Computed values

- an O vacancy with 2 N in place of 2 O beside it near the interface of amorphous Al2O3 on amorphous SiO2, 0.6 Å into the amorphous Al2O3 from interface 1: HSE (remark: one site in one model; a metastable level; a nearby site is lower; a lower state of another sort isn't counted; includes a wider rearrangement of the stack; this method missed its lab check) Fermi level above the amorphous Al2O3 VBM at which charge states +2 and +1 have equal formation energy 2.87 eV